DFT results

[PBE] HfZr4N5 (R-3m, No. 166), +3% uniaxial strain along [0001]: N(E) within ~0.2 eV of EF = 0.341 states/eV per atom, uniaxial stress (tension positive) = 9.269 GPa